First-principles data

cubic scandium(III) nitride (ScN) (Fm3̄m), cleavage along the (100) plane, cleavage across an interplanar gap of 2.25 Å, exposing Sc and N atoms on each side by r2SCAN+rVV10 on r2SCAN geometries (remark: not checked against measurements) -> relaxed work of separation W_sep in the 1×1 surface cell (both surfaces combined) 3.16 J/m^2, ideal work of separation W_sep to create two unrelaxed surfaces 3.24 J/m^2, σ_max of the rigid traction–separation curve (estimated at the r²SCAN peak position) 23.4 GPa
cubic molybdenum (Mo) (Im3̄m), (100) cleavage through a layer of interstitial H, 5.03 H atoms/nm² (1 per 2 primitive surface cells), charge-neutral supercell, cleaved between atomic layers 1.58 Å apart by r2SCAN (remark: not checked against measurements; r2SCAN probably overstates the clean faces' magnetism) -> energy per unit cross-sectional area to cleave into two relaxed surfaces 5.66 J/m^2
PbSe (Fm-3m), cleavage on the (111) plane, cut between atomic planes 1.78 Å apart, with Se outermost on one side and Pb on the other by HSE06 on r2SCAN geometries (remark: not checked against measurements; may depend on the slab's thickness) -> relaxed work of separation W_sep in the 1×1 surface cell (both surfaces combined) 1.865 J/m^2
AlSb (F-43m), cleavage on the (111) plane, with a stepped cut in a cell of 8.73 × 8.73 Å at 60° by r2SCAN+rVV10 on r2SCAN geometries (remark: not checked against measurements; the clean faces are a reconstruction, which may need heat to form; may depend on the slab's thickness) -> relaxed work of separation W_sep for the lowest-energy structure found with r2SCAN (both surfaces combined) 1.752 J/m^2